| compound | symmetry | system | functional | DOS within ~0.4 eV of EF [states/eV per atom] | near-EF spin polarization [%] | maximum site-projected spin moment [μB] |
|---|---|---|---|---|---|---|
| Mn2FePtNi8 | Cm, #8 | under biaxial strain of -0.8% in the (100) plane | HISS | 0.185 | 6.37 | 4.016 |